Computed values

Calculations on a Ga atom (bonded to 4 O at 1.80 to 1.92 Å; 4.8 Å from the defect's centre; 3.7 Å into the amorphous InGaZnO4 from the interface) at an O vacancy with added N (charge +5; 0.5 Å into the amorphous InGaZnO4 from the interface) in a stack of all-amorphous SiO2-on-InGaZnO4 stack with HSE06 ΔSCF (remark: atoms' shifts narrowly missed their lab check; one small model of the interface; includes a wider rearrangement of the stack; an unsure alignment; atoms move off their sites; the passivant doesn't stay bonded at the defect) yield a Ga 2p CLS vs. mean BE inside defect-free a-InGaZnO4 of 0.41 eV.
With HSE06, we obtain for Au_i diffusion in bixbyite Sc2O3 (path: the lowest for long-range travel, charge +1) (remark: a rival form or path lies close; not checked against measurements) a pressure derivative of the migration barrier, dE_m/dP of 7.0 Å³, a minimum ∂Em/∂ε_biax over orientations, (001) plane, tensile strain positive of -125 meV/%, a strain derivative of the migration barrier for biaxial strain in the (001) plane (tensile positive), maximum over orientations of -47 meV/%, a lower limit over orientations of the slope of hopping barrier versus tensile strain, uniaxial loading along [110] of -151 meV/% and a (∂Em/∂ε)_max over orientations, uniaxial stress along [110], tension positive of 78 meV/%.